DFT results

Compound	Symmetry	Case	Functional	Calculated electronic band gap [eV]
MgZnSe2	R3m	at 6 GPa	PBEsol+D3(BJ)	2.00